Simulation summary

| crystal | space group | case | functional | remark | result | experimental value |
|---|---|---|---|---|---|---|
| HfZrAg2 | P4mm | Nb substituting for Zr, 25% Nb | r2SCAN | - | unit cell dimension a 3.434 Å; c 6.565 Å; average of the 14 shortest interatomic distances from the doping site 3.142 Å; change in average atomic volume -1.550 % | - |
| Co2PdNi6(001) slab | No. 12 | 21.3 Å thin film | r2SCAN | doubtful: it includes the strain energy of another functional's geometry | surface energy γ 2.7 J/m2 | - |
| BaInGa2Ge(100) slab | No. 5 | 9.7 Å thin film | LDA | doubtful: it includes the strain energy of another functional's geometry | surface energy γ 0.6 J/m2 | - |
| RuGa2 | No. 70 | - | r2SCAN | - | theoretical energy band gap 0.3 eV | optical gap 0.85 eV (298 K) |